Simulation summary

Within GGA-PBEsol, Al diffusion along the Σ13 (510)[001] symmetric tilt grain boundary in fcc Cu (remark: the same calculation in r2SCAN missed its lab check; may depend on the cell's width) is found to have an activation energy in the easiest direction minus the bulk value of -1.19 eV and a segregation-corrected activation energy difference, Qgb + E_seg − Q_bulk (easiest direction) of -1.45 eV.
ruthenium diffusion along the CSL heterointerface of Rh(111) and O-terminated low-quartz SiO2(0001) (matched at 13:4 surface cells, rotated by 13.9°, SiO2 strained by -1.5% and -1.5%) was studied in RPBE (remark: the same calculation in r2SCAN missed its lab check; an idealized interface; not relaxed in its magnetic state), where its activation energy in the easiest direction minus the bulk value equals -1.08 eV and its segregation-corrected activation energy difference, Qgb + E_seg − Q_bulk (easiest direction) equals -1.72 eV.
Within RPBE, interphase-boundary diffusion of Nb along coincidence-matched Cu(111)/β-Si3N4(0001) (matched at 9:1 surface cells, rotated by 0°, Si3N4 strained by -0.3% and -0.3%) (remark: the same calculation in r2SCAN missed its lab check; an idealized interface; may depend on the cell's width) is found to have an activation energy in the easiest direction minus the bulk value of -0.68 eV and a segregation-corrected activation energy difference, Qgb + E_seg − Q_bulk (easiest direction) of -1.25 eV.
Within r²SCAN, F diffusion along the coincidence interface of Rh(111) with N-terminated TiN(111) (matched at 16:13 surface cells, rotated by 13.9°, TiN strained by -0.4% and -0.4%) (remark: this method missed its lab check; an idealized interface; metastable, as the host can rebuild around the defect; some host atoms leave their sites in the lowest form) is found to have an activation energy in the easiest direction minus the bulk value of -0.72 eV and a segregation-corrected activation energy difference, Qgb + E_seg − Q_bulk (easiest direction) of -2.51 eV.